RPBE gives the Σ3 [1-10] symmetric tilt boundary on (111) planes in RhAl with the CsCl structure (pulled along its normal at 0 K with the lateral lattice held, 28-site bicrystal 4.2 Å across at its narrowest with boundaries 12 Å apart, 450 eV cutoff) (remark: not checked against measurements; usually a few % past an instability) an ideal tensile strength σ_max (peak normal stress) of 17.4 GPa.
HSE06 on r2SCAN geometries gives an O atom (bonded to 3 Ga; 3.00 Å from the defect) at an O vacancy (charge 0; the missing O was bonded to 3 Ga; nearest metals Ga at 1.5 Å, Ga at 1.6 Å, Ga at 2.1 Å, Ga at 3.6 Å and Ga at 3.7 Å) in amorphous gallium zinc oxide with an atomic Ga:Zn ratio of 5:1 (remark: such values missed their lab check; a learned potential made the glass) a ¹⁷O quadrupole coupling constant (C_Q) of 6.27 MHz.
RPBE on rescaled r2SCAN geometries predicts that a free-standing [110] nanowire (d = 0.46 nm) of diplatinum silicide (space group No. 139) (6 atoms per repeat, as Pt4Si2) (remark: this method missed its lab check on elements' work functions; partly reconstructed from the ideal cut) has a work function Φ of 4.64 eV.
DFT-PBEsol gives a B adatom on Au(111) (remark: the same calculation in r2SCAN+rVV10 missed its lab check on barriers) a lowest hopping diffusion barrier of 0.184 eV.
ωB97M-V/SMD//B3LYP-D4 predicts that the third transition structure of acid hydrolysis by H3O⁺ of the Si-N bond of SiF3-NHSiF3 (silicon nitride cluster model) in water (3 further explicit waters, etchant at 1 mol/L, associative path; at this point: H transfer) has a Wiberg bond index (WBI) for the Si-N bond to the departing group of 0.55, a partial charge on the central Si from IAO population analysis of 2.02 e and a net atomic charge of the leaving N from IAO population analysis of -1.09 e.
ωB97X-D3(BJ) predicts that the gas-phase reaction InHCl2 + H2 → InH2Cl + HCl has a bond length r(In–Cl) (reactant 1, reacting bond) of 2.30 Å, a Mayer bond order of the first reactant's reacting indium–chlorine bond of 1.02, a q_Hirshfeld(In) in the first reactant of 0.62 e, a reacting H–H bond distance in reactant 2 of 0.76 Å and a Mayer bond order for the H-H bond of the second reactant that undergoes reaction of 1.00.
r2SCAN ΔSCF predicts that an In atom (with a share of the trapped electrons; neighbours O at 2.16, 2.22, 2.27 and 2.33 Å; nearest metal In at 2.83 Å; 3.34 Å from the defect) at interstitial H (charge -1; as a hydroxyl; nearest metals In at 2.5 Å, In at 2.6 Å, In at 2.8 Å, In at 2.8 Å and In at 3.0 Å) in amorphous In2O3 (remark: not checked against measurements; a learned potential made the glass; it may ionize in a larger cell; metals trap two of the electrons, and in HSE06 such forms are almost never as stable as charge +1; includes a lasting rearrangement of the glass; without the cell's charged background, about 0.2 eV higher per unit of positive charge) has an In 3d binding energy relative to the average for indium in the defect-free film of -0.30 eV.
BEEF-vdW on rev-vdW-DF2 geometries gives an ordered monolayer of the phosphonic acid C6H7O3P (R-PO(OH)2 → RPO3* + H2, R = phenyl) on bare Al(111) (remark: not checked against measurements; a thicker slab binds a little more weakly; a small difference, which magnifies errors; at one density or more, the molecules pull a cation off the surface, and may etch it) a ΔE per added molecule (4.15 → 4.84 molecules/nm², ΔE < 0 favorable) of -7.5 eV.
rev-vdW-DF2 gives the band of the less bonded N-H stretch of hydrogen-bonded NH2 bonded to Hf and Si (one mode per cell) at the reacting site after the step N-H* + HfCl4 → N-HfCl3* + HCl on β-Si3N4(0001) covered with NH2 (6.0 nm⁻²) and NH (6.0 nm⁻²) (1.5 nm² cell) (remark: the product may have lower forms) a d_avg of the bonds involved in the stretching mode of 1.027 Å.
DFT-r2SCAN predicts that an H atom (neighbours Zn at 1.60 Å (which has 3 O), Zn at 1.92 Å (3 O); nearest O at 2.51 and 2.68 Å) at an O vacancy with one H 2.2 Å away (charge -1; as H on metal; the missing O was bonded to 1 Ga and 3 Zn; the metals nearest to the vacant site are Ga at 1.5 Å, Zn at 1.7 Å, Zn at 1.8 Å, Zn at 2.0 Å and Ga at 3.3 Å) in amorphous gallium zinc oxide with an atomic Ga:Zn ratio of 1:1 (remark: such values missed their lab check, which had only other elements; a learned potential made the glass; metals trap two of the electrons) has a quadrupolar coupling C_Q(²H) of 0.049 MHz and a quadrupolar asymmetry of 0.49.
harmonic transition-state theory on optB88-vdW//rev-vdW-DF2 predicts that Al(CH3)2Cl(ads) → Al(CH3)2(ads) + Cl(ads) on Al-terminated Al3Ti(110), CH3CH(CH3)O-precovered at 3.6 nm⁻² (1.4 nm² cell) (remark: the same calculation in rev-vdW-DF2 missed its lab check on clean surfaces' barriers; the saddle has no imaginary mode on a rigid slab; the layer rearranges into a higher form than its reference, and a lower one may exist; any barrier to entering the layer is left out; may be too fast, as any rise to the separated fragments isn't counted) has a log10 of the unblocked reaction probability per gas-surface encounter at 300 °C (no blocking by the layer) of -1.5.
ωB97M-V/SMD//B3LYP-D4 gives the aqueous-phase Si-H cleavage reaction between HF and the Si(SiH3)3-H cluster representing silicon (2 further explicit waters, etchant at 1 mol/L, associative path) (remark: this method missed its lab check; the change with temperature is unreliable) a Gibbs free energy barrier at 80 °C (largest rise from the reactants or any preceding minimum) of 143.1 kJ mol⁻¹ and a log10 of the Eyring rate constant per bond (s⁻¹) at 80 °C and 1 M etchant of -8.3.